Computed values

| compound | space group | system | method | remark | result |
|---|---|---|---|---|---|
| amorphous In-Ga-Zn-O (In:Ga:Zn = 2:3:1) | - | O atom (bonded to 2 In and 1 Zn; 3.68 Å from the defect) at interstitial H (charge -1; as a hydroxyl; nearest metals Ga at 2.3 Å, Zn at 2.5 Å, Zn at 2.8 Å, Ga at 2.9 Å and In at 2.9 Å) | HSE06 on r2SCAN geometries | such values missed their lab check; a learned potential made the glass; it may ionize in a larger cell; metals trap two of the electrons, and in HSE06 such forms are almost never as stable as charge +1 | electric quadrupole coupling constant C_Q of the O-17 nucleus 5.22 MHz |
| amorphous In-Ga-Zn oxide (In:Ga:Zn = 1:4:1) | - | 12 Zn atoms, defect-free, quenched sample 3 | HSE06 on r2SCAN geometries | such values missed their lab check; a learned potential made the glass | mean absolute ⁶⁷Zn quadrupolar coupling constant C_Q over all sites 23.5 MHz; mean absolute ⁶⁷Zn C_Q of the 9 ZnO4 sites 24.4 MHz; mean absolute ⁶⁷Zn C_Q of the 3 ZnO5 sites 20.8 MHz |
| gaseous SiMeF2 | - | name: difluoro(methyl)silicon | binary-encounter-Bethe (BEB) theory on G0W0 levels//ωB97X-D3(BJ) | not checked against measurements | total cross section for ionization by electron impact at 70 eV 7.73 Å²; total cross section for ionization by electron impact at 100 eV 7.86 Å²; total cross section for ionization by electron impact at 200 eV 6.68 Å²; total cross section for ionization by electron impact at 500 eV 4.15 Å²; total cross section for ionization by electron impact at 1000 eV 2.57 Å² |
| reaction Al(CH3)Cl* → AlCl* + CH3* on Al/Cu-terminated θ-CuAl2(101) | - | - | rev-vdW-DF2 | this method missed its lab check | E_a from the adsorbed reactant 0.64 eV |
| the gas-phase reaction [IrCl(CO)2]2 → 2 IrCl(CO)2 | - | - | CCSD(T)//PBE0-D3(BJ) | not checked against measurements | enthalpy change of dissociation at 298 K 242.8 kJ mol⁻¹ |
| rutile SnO2 | - | Bi(Sn) center, spin-polarized, total moment 0 μB at charge state +1 and 1 μB at charge state 0 | r2SCAN meta-GGA | such values missed their lab check | E_rel (q = +1, from the q = 0 geometry) 0.82 eV; Huang–Rhys factor S for relaxation in charge state +1 from the geometry of charge state 0 13; effective vibrational energy ħΩ of the charge +1 state along the +1/0 configuration coordinate 56 meV; effective vibrational energy ħΩ of the charge 0 state along the +1/0 configuration coordinate 50 meV; PL FWHM (0 K, hole capture, initial charge 0) 0.53 eV |
| gaseous SiS | - | name: silicon monosulfide | binary-encounter-Bethe (BEB) theory on G0W0 levels//ωB97X-D3(BJ) | not checked against measurements | total cross section for ionization by electron impact at 12 eV 0.704 Å²; total cross section for ionization by electron impact at 15 eV 2.14 Å²; total cross section for ionization by electron impact at 20 eV 4.19 Å²; total cross section for ionization by electron impact at 30 eV 6.48 Å²; total cross section for ionization by electron impact at 50 eV 7.67 Å²; total cross section for ionization by electron impact at 70 eV 7.52 Å² |
| the aqueous cleavage of the Ga-O bond of Ga(OH)2(H2O)-OZn(OH)(H2O)2 (a cluster model of an oxide of In, Ga, Zn or Sn, such as IGZO or ITO) by HCl | - | 3 further explicit waters, etchant at 1 mol/L, its parts already together, a path on which the metal first binds the new group | r2SCAN-D4/SMD//B3LYP-D4 | this method missed its lab check; includes the metal's uptake of water; the metal may hold too few waters; forms with a further bridge, which can be much lower, were left out | ΔG_RC relative to isolated reactants (T = 25 °C) -69.5 kJ mol⁻¹; relative Gibbs energy of TS1 (Ga-Cl formation, 25 °C, separated reactants taken as zero) -42.1 kJ mol⁻¹; free energy of the product complex with respect to the isolated reactants at 25 °C -42.0 kJ mol⁻¹ |
| one Br atom on free-standing monolayer H-phase MoS2 with a single S → O substitution in the upper S layer | - | - | r2SCAN+rVV10 | r2SCAN+rVV10 missed the one such barrier measured; bonds of the sheet break open; new bonds form within the sheet | E_TS for permeation (relative to the free atom) 7.89 eV; energy of the penetration transition state referenced to ½ Br2 9.04 eV; energy relative to an adatom on the pristine sheet, at the transition state for passing through 8.60 eV |
| elementary step Mo(C6H6)2* → Mo(C6H6)* + C6H6* on the Si-terminated tetragonal MoSi2(112) slab bearing 6.1 Cl per nm² | - | 1.65 nm² of surface per periodic cell | RPBE//rev-vdW-DF2 | the barrier may be too high, as the path starts above the reactants' lowest state; the surface itself rearranges; the layer rearranges into a higher form than its reference, and a lower one may exist; the search may have missed a lower arrangement of the layer; may include a further rebuilding of the surface; the clean surface's value is doubtful; only an estimate, as no saddle converged | coverage-induced shift of the transition-state energy from its clean-surface value, both relative to the gas phase 1.25 eV |
| Ga- and P-codoped o-Hf0.5Zr0.5O2 (Pca2₁), Ga at 3.12% and P at 3.12% of the cation sublattice | - | fully relaxed at zero stress, one Hf15Zr15GaPO64 special quasirandom structure, uniform switching path that exchanges the polar and spacer layers | r2SCAN+rVV10 | not checked against measurements; another path to the same state is lower | polarization switching barrier 73.4 meV per formula unit |
| C diffusion along the coincidence interface of Mo(110) with TiN(001) | - | 12:10 heterointerface supercell, azimuthal angle 26.2°, misfit strain of -1.9% and -4.1% accommodated in TiN | r2SCAN meta-GGA | this method missed its lab check; an idealized interface | energy penalty for substitutional occupancy by C relative to its most stable state there 1.62 eV; energy penalty for interstitial occupancy by C relative to its most stable state there 0.00 eV |
| dissociation of adsorbed Rh(acac)(CO)2 into adsorbed Rh(acac)(CO) and CO on Rh(211) holding 7.9 O adatoms per nm² | - | 1.78 nm² cell, acac: acetylacetonate | harmonic transition-state theory on r2SCAN+rVV10//rev-vdW-DF2 | the same calculation in rev-vdW-DF2 missed its lab check on clean surfaces' barriers; the slab's lower magnetic state isn't used; may be too fast, as any rise to the separated fragments isn't counted | common logarithm of the reaction probability per surface collision from the gas phase at 300 °C, layer blocking not included 0.0 |
| tetragonal ZrAl3 | I4/mmm | unsupported nanowire of diameter 0.62 nm with its axis along [100], made, D0_23, 7-atom axial repeat (Al5Zr2) | r2SCAN meta-GGA | magnetic here, unlike the bulk, perhaps spuriously | average bond length change upon relaxation from the ideal cut -2.6 %; greatest width of the nanowire between atomic centres 4.3 Å |
| monoclinic HfO2(010) between TiN(001) electrodes | - | O atom (bonded to 4 Hf at 2.09 to 2.48 Å; 2.5 Å from the defect's centre; 4.2 Å into the monoclinic HfO2(010) from the electrode's outer plane) at an O vacancy (4.4 Å into the monoclinic HfO2(010) from the electrode's outer plane) in a stack | r2SCAN ΔSCF | atoms' shifts narrowly missed their lab check; one small model of the interface; the stack has a lower, rebuilt form; the oxide's binding energies are probably too high | O 1s BE (vs. E_F, calibrated to one measured line) 531.63 eV |
| gas-phase ion-pair formation e⁻ + IrH(chd) → Ir(chd)⁺ + H⁻ + e⁻ | - | chd: 1,3-cyclohexadiene | CCSD(T)//ωB97X-D3(BJ) | not checked against measurements; some of this molecule's thresholds have a large triples correction | 0 K thermochemical threshold energy 9.12 eV |
| a shorted capacitor of polar (Pca21) Hf0.5Zr0.5O2 (001) between Ta-ended TaN(111) electrodes | - | 8 cation planes thick, ordered alloy, rock-salt TaN strained to fit the film, abrupt single-domain model, polarization counted from cubic fluorite, with 1/2 O added and 1/2 H added for each outermost cation at its top interface, polarized away from the top interface | PBEsol with a finer k-mesh on r2SCAN+rVV10 geometries | the same calculation in HSE06 missed its lab check; an electrode reconstructed; a band edge may be pinned at the Fermi level | E_C − E_F at the interface that the polarisation points away from 0.20 eV; electron injection barrier at the electrode to which the polarization points 1.53 eV; p-type Schottky barrier with polarisation pointing away from the interface 3.87 eV; hole barrier Φ_h at the interface with positive bound polarization charge 2.54 eV |
| gas-phase proton-transfer reaction WCl5 + HBr → WBrCl4 + HCl | - | - | PW6B95-D3(BJ)//ωB97X-D3(BJ) | the same calculation in ωB97M-V missed its lab check on transition metals' reaction enthalpies; strong spin-orbit coupling is left out | molar reaction enthalpy Δ_rH at T = 298 K -6.3 kJ mol⁻¹ |
| dissociation of adsorbed Al(CH3CH(CH2)CH3)2(Cp) into adsorbed Al(CH3CH(CH2)CH3)2 and adsorbed Cp on Al/Co-terminated CoAl(110) | - | - | RPBE//rev-vdW-DF2 | an adsorbate's ring lies on the surface, and has nearly left its metal; the barrier may be too low, as DFT didn't follow the whole path | E_a from the adsorbed reactant 0.07 eV |
| gaseous TiCl3 | - | name: titanium trichloride | binary-encounter-Bethe (BEB) theory on G0W0 levels//ωB97X-D3(BJ) | not checked against measurements | total cross section for ionization by electron impact at 10 eV 0.0100 Å²; total cross section for ionization by electron impact at 12 eV 0.0850 Å²; total cross section for ionization by electron impact at 15 eV 1.82 Å²; total cross section for ionization by electron impact at 20 eV 5.25 Å²; total cross section for ionization by electron impact at 30 eV 9.56 Å²; total cross section for ionization by electron impact at 50 eV 12.9 Å² |
| WSi2 | I4/mmm | C migration by the interstitial mechanism, at the highest saddle for diffusion in three dimensions, C next to 4 Si and 4 W | r2SCAN meta-GGA | rough, from a coarse k-mesh | Ω_rel 5.8 Å^3 |
| Si(100)-(2×1) with two Cl atoms per dimer, one at each end | - | Al atom (bonded to H and 2 C, and to Cl of the surface) of intact adsorbed AlHMe2, adsorbed at a surface density of 0.85 × 10¹⁴ per cm² | HSE06 ΔSCF on r2SCAN+rVV10 geometries | its lab check passed, but had no case like this; its calibration, in a metal, may not carry over; at best metastable, as a reacted form is lower | Al 2p3/2 binding energy (referenced to the vacuum level of the adsorbate-free surface, calibrated to one measured line) 78.01 eV |
| Zn,Mo co-doped antipolar orthorhombic Pbca ZrO2 with 6.25% Zn and 6.25% Mo on the cation sites | - | fully relaxed Zr28Zn2Mo2O64 supercell, one special quasi-random structure | GGA-PBEsol | not checked against measurements | short lattice constant of the pseudocubic cell 5.001 Å; second-longest pseudocubic lattice parameter 5.061 Å; longest pseudocubic lattice constant 5.225 Å |
| monoclinic Hf0.5Zr0.5O2 (P21/c) alloyed with Ge and Ce at 3.12% and 3.12% of the metal sites, respectively | - | fully relaxed Hf15Zr15GeCeO64 supercell, one special quasi-random structure | HSE06 on r2SCAN+rVV10 geometries | not checked against measurements | calculated band gap (counting any defect levels) 4.10 eV |